First-principles data

scission of surface-bound CHC into surface-bound CH and a carbon adatom on the Si termination of CoSi2(111) by rev-vdW-DF2 (remark: not checked against measurements; the surface itself rearranges) -> ΔE of reaction with adsorbates at infinite separation 1.46 eV
clean TiN(100), C atom (bonded to H and 2 C; one of 5 alike) of intact adsorbed aniline, coverage 0.86 per nm² by r²SCAN ΔSCF on r²SCAN+rVV10 geometries (remark: not checked against measurements) -> C 1s binding energy shift vs. gaseous aniline (reference C bonded to H and 2 C, bond lengths to non-H atoms 1.39 and 1.40 Å) after adding the work function of the surface without the adsorbate -1.96 eV, initial-state part of the C 1s shift (relative to C bonded to H and 2 C in gaseous aniline, 1.39 and 1.40 Å from its heavy neighbours, after adding the adsorbate-free surface's work function) 0.88 eV, final-state (screening) part of the C 1s shift (relative to C bonded to H and 2 C in gaseous aniline, 1.39 and 1.40 Å from its heavy neighbours, after adding the adsorbate-free surface's work function) -2.84 eV
wurtzite AlN co-doped with Mg (8.33% of cation sites) and Si (8.33% of cation sites), (0001) film at +1% biaxial strain, one quasi-random Al40Mg4Si4N48 cell by r²SCAN+rVV10 -> volume/cation 21.15 Å3, ratio of the c to the a lattice parameter 1.577, average internal parameter u 0.3845, mean of the two in-plane normal stresses (positive in tension) 4.4 GPa
free-standing (-111) slab of monoclinic (P21/c) ZrO2 with 5 cation layers, at -1.5% biaxial strain, bare by PBEsol on r²SCAN+rVV10 geometries (remark: not checked against measurements) -> specific surface energy (mean of both faces, relative to the equally strained crystal) 1.0 J/m^2, energy relative to the unstrained bulk monoclinic (P21/c) phase 289.6 meV per cation, energy of the equally strained parent crystal relative to the unstrained bulk monoclinic (P21/c) phase 13.6 meV per cation, abs. face-to-face vacuum-level offset 0.00 eV
cleavage of free OF2⁺ into OF and F with the charge retained on the F fragment by ωB97M-V//ωB97X-D3(BJ) (remark: not checked against measurements) -> E_diss at 0 K 6.12 eV
amorphous indium gallium zinc oxide with an atomic ratio of In:Ga:Zn = 3:1:1, In atom (bonded to 6 O at 2.10 to 2.51 Å), defect-free, quenched sample 2 by HSE06 on r²SCAN geometries (remark: such values missed their lab check, which had only other elements; a learned potential made the glass) -> quadrupole coupling constant C_Q of ¹¹⁵In -249 MHz
GaN, gallium–nitrogen divacancy (v_Ga–v_N), charge +3, spin 3/2, about Cs symmetry, nucleus: Ga with 4 N at 1.93 to 1.95 Å, 1.94 Å from the atom with the most spin, mean of 2 alike by r²SCAN on HSE06 geometries (remark: a state with opposed spins is lower; the ground state is unsure; the isotropic part lacks core polarization; in a test radical the isotropic part was over 25% off the all-electron value) -> A_iso(⁶⁹Ga) -34.8 MHz, Ga-69 dipolar hyperfine constant A_dip (A∥ = A_iso + 2A_dip) -0.29 MHz
TiN(111)/orthorhombic Hf0.5Zr0.5O2/TiN(111) stack with 5.6 additional O atoms per nm², added Al atom (bonded to 2 O at 1.85 to 2.11 Å, 2 N at 1.95 to 2.04 Å and 1 Ti at 2.96 Å; in the electrode's outer plane that the polarization points towards) at Al on N's site (in the electrode's outer plane that the polarization points towards) in a stack by LAK ΔSCF on r²SCAN geometries (remark: atoms' shifts narrowly missed their lab check; one small model of the interface; the oxide has a head-to-head domain wall; includes a wider rearrangement of the stack; atoms move off their sites; the oxide's binding energies are probably too high) -> Al 2p BE (vs. EF, calibrated to one measured line) 74.32 eV
glassy In2O3, O atom (of a hydroxyl; neighbours In at 2.18 Å (which has 5 O), In at 2.20 Å (6 O), In at 2.25 Å (5 O); H at 0.972 Å; 0.97 Å from the defect) at interstitial H (charge +1; as a hydroxyl; nearest metals In at 2.6 Å, In at 2.6 Å, In at 2.7 Å, In at 3.1 Å and In at 3.3 Å) by r²SCAN with half a core hole (remark: such values missed their lab check; a learned potential made the glass) -> O K-edge XAS onset shift vs. the same atom in the defect-free structure 2.65 eV, centre-of-gravity shift of the O K-edge absorption spectrum with respect to the same atom in the defect-free cell 1.51 eV
pristine W(110), reaction Hf(NMe2)4 → C8H23HfN4* + H* (by C-H scission; Hf(NMe2)4 = tetrakis(dimethylamido)hafnium) at a full inhibitor layer of trimethylamine (bound by NMe3 → C3H8N* + ½ H2; 3.4 per nm²), less one molecule per cell,, 1.48 nm² cell by r²SCAN+rVV10 -> d(C–H) of the reacting pair at the TS 1.45 angstrom, d(H–W) of the reacting pair at the TS 1.80 angstrom, d(C–W) of the reacting pair at the TS 2.44 angstrom
[Ti(H3SiO4)(OH)(H2O)4]²⁺(aq), octahedral, singlet, ligand bound by 1 O, protonated at O ×3; ligand, in any protonation state: silicate by B3LYP-D4/C-PCM with no outer waters -> largest harmonic wavenumber 3812 cm^-1
aqueous conversion of [Ag(SO4)(H2O)3]⁻ (distorted tetrahedral, singlet, ligand bound by 1 sulfuryl O) to [Ag(SO4)(H2O)]⁻ (linear, singlet, ligand bound by 1 sulfuryl O), balanced by liquid water; ligand, in any protonation state: sulfate by r²SCAN-D4/SMD//B3LYP-D4 with no outer waters (remark: not checked against measurements; a structure keeps a stray imaginary mode) -> standard ΔG at 25 °C 2.8 kJ/mol
Al in Fm-3m, free-standing [110] NW (diameter 0.66 nm), 6 atoms per repeat by PBEsol on rescaled r²SCAN geometries -> density of states at the Fermi level 0.626 states/(eV atom)
Sn atom occupying the N lattice site of a freestanding h-BN single layer by dielectric-dependent range-separated hybrid r²SCAN (remark: the conduction band edge is a weakly bound state; such values missed their lab check) -> donor ionization energy (+/0) 5.32 eV, transition level ε(0/−) measured down from the CBM 2.82 eV
HfO2 on indium-terminated (001) InP, In atom (bonded to 3 O at 2.17 to 2.35 Å and 2 P at 2.54 to 2.55 Å; 0.6 Å into the InP from the interface) in a stack by r²SCAN ΔSCF on HSE06 geometries (remark: atoms' shifts narrowly missed their lab check; one small model of the interface) -> EB − ⟨EB⟩ for In 3d (average taken inside the InP) -0.01 eV
amorphous ternary oxide containing indium and gallium in a mole ratio of 2 to 1, Ga atom (bonded to 4 O at 1.81 to 1.88 Å) (the lower in coupling of 2 such), defect-free, quenched sample 1 by LAK on r²SCAN geometries (remark: such values missed their lab check; a learned potential made the glass) -> ⁷¹Ga QCC (C_Q) 16.9 MHz
surface step C2H2* + O* → CHC* + OH* on the (0001) face of cobalt by rev-vdW-DF2 -> dTS(C-H), breaking bond 1.42 angstrom, dTS(H-O), forming bond 1.28 angstrom, magnitude of the TS imaginary frequency with the slab atoms held fixed 1629 cm^-1, q_Bader(ads) at the TS -1.47 e, change in forward activation energy on including zero-point energy -0.15 eV
rutile GeO2 in P4_2/mnm, Si-on-Ge substitution, in its lowest form at each charge by DFT (r2SCAN) (remark: not checked against measurements) -> lowest principal elastic dipole moment at charge 0 (positive sign: defect expands the lattice) -10.1 eV, P2 (q = 0), elastic dipole tensor eigenvalue with P1 ≤ P2 ≤ P3 (positive for expansion) -7.2 eV, largest eigenvalue of the defect force-dipole tensor at charge 0 (positive when the defect expands the lattice) -5.8 eV
the reactant complex of the gas-phase insertion SiH4 + GeH2 → GeH3SiH3, singlet by r²SCAN-D4//ωB97X-D3(BJ) (remark: not checked against measurements) -> ΔH(298 K) relative to separated reactants -49.7 kJ/mol
dissociation step SiBrCH3(a) → CH3(a) + SiBr(a) on the Si-terminated (10-11) slab of hexagonal MoSi2 by optB88-vdW//rev-vdW-DF2 (remark: the same calculation in rev-vdW-DF2 missed its lab check) -> activation barrier relative to the adsorbed reactant 1.25 eV
gas-phase reaction SF4 → SF3 + F by r²SCAN-D4//PBE0-D3(BJ) (remark: not checked against measurements) -> ΔH_diss(298 K) of the bond 386.3 kJ/mol
the reaction Ru(cyclo[CH2CHCHCHCHCH])(C6H6)* → Ru(C6H6)* + cyclo[CH2CHCHCHCHCH]* on Ru(10-15) by RPBE//rev-vdW-DF2 -> activation barrier relative to the adsorbed reactant 0.25 eV
Ir in Fm-3m, W migration by the vacancy mechanism, on Ir's site, paired with a vacancy of Ir by DFT (r2SCAN) -> q_Bader(W) at the transition state 1.35 e, m_W at the TS 0.0 μ_B, transition-state relaxation volume -0.9 Å3, minimum W-Ir distance at the transition state 2.46 angstrom
gas-phase reaction SiCpH3 → SiH3 + Cp by a collision-limit estimate on ωB97M-V//PBE0-D3(BJ) (remark: not checked against measurements) -> log10 of an upper bound on the high-pressure rate constant in s⁻¹ at 200 °C -14.1, log10 of an upper bound on the high-pressure rate constant in s⁻¹ at 300 °C -8.4, log10 of an upper bound on the high-pressure rate constant in s⁻¹ at 400 °C -4.4